{"compound": "bare (0001) face of ruthenium", "system": "reaction MoCl5 → MoCl4* + Cl* at a full inhibitor layer of ethanol (bound by EtOH → C2H5O* + ½ H2; 5.7 per nm²), less one molecule per cell,, slab cell with a surface area of 1.57 nm²", "method": "rev-vdW-DF2//r²SCAN+rVV10", "remark": "not checked against measurements; the inhibitors move aside, over an unknown barrier", "adsorbed-product state energy with respect to the isolated reactants [eV]": -3.62}
{"compound": "hydroxylated α-Al2O3(0001), with 15.3 bridging OH per nm²", "system": "reaction O-H* + O-MoCl4* → (O)2MoCl3* + HCl (later ligand exchange; following O-H* + MoCl5 → O-MoCl4* + HCl; the grafted Mo is bonded to one O of the surface), 1.37 nm² cell", "method": "rev-vdW-DF2//r²SCAN+rVV10", "remark": "not checked against measurements; other bonds change too", "reaction energy ΔE_r to the isolated products [eV]": 0.49, "E_rxn, adsorbed final state, no desorption [eV]": -0.25, "ΔE_des of the gaseous product [eV]": 0.74}
{"compound": "surface dissociation step HCO* + * → CO* + H* on Al/Ni-terminated NiAl(110)", "method": "rev-vdW-DF2", "remark": "not checked against measurements", "energy of reaction with all species adsorbed separately [eV]": -0.51}
{"compound": "surface step cyclo[CH(SiCl)CHCHCHCH]* → (Cp)* + SiCl* on the Ru/Si-terminated CsCl-type RuSi(110) surface", "method": "rev-vdW-DF2", "remark": "not checked against measurements", "energy of reaction with all species adsorbed separately [eV]": 0.47}
{"compound": "the reaction AlHI* → AlH* + I* on Cu(111)", "method": "r²SCAN+rVV10//rev-vdW-DF2", "remark": "this method puts whole depositions too far uphill; an adsorbate has partly split", "energy of reaction with all species adsorbed separately [eV]": -0.06}
{"compound": "cyclo[CCCHCHCHCH]* + O* → cyclo[CCCCHCHCH]* + OH* on Mo(321)", "method": "optB88-vdW//rev-vdW-DF2", "remark": "not checked against measurements", "energy of reaction with all species adsorbed separately [eV]": 0.77}
{"compound": "H loss from C6H6* to give H* and cyclic CCHCHCHCHCH* on W(110)", "method": "rev-vdW-DF2", "remark": "not checked against measurements", "energy of reaction with all species adsorbed separately [eV]": -0.04}
{"compound": "the reaction CH3F* → CH3* + F* on Al/Co-terminated CoAl(110)", "method": "optB88-vdW//rev-vdW-DF2", "remark": "not checked against measurements", "energy of reaction with all species adsorbed separately [eV]": -1.54}